Computed values

hybrid DFT (HSE06) predicts that Mg$_{6}$Sb$_{5}$ [R$\bar{3}$c, no. 167] has a theoretical electronic band gap of 0.0 eV.

hybrid DFT (HSE06) predicts that SrLaCuOsO$_{6}$ [P1, no. 1] has a theoretical electronic band gap of 2.3 eV.